{"compound": "Ir3Mn", "space_group": "Cmcm", "method": "GGA-PBEsol", "unit cell dimension a [Å]": 5.376, "b-axis lattice constant [Å]": 9.317, "unit-cell parameter c [Å]": 4.262, "density [g cm⁻³]": 19.65, "avg. NN distance r_NN [Å]": 2.623}
{"compound": "niobium monosulfide", "space_group": "P-6m2", "method": "SCAN", "mean density of states in a window of roughly ±0.2 eV centred on E_F [states/eV per atom]": 0.608, "average Fermi velocity [10⁵ m/s]": 5.693}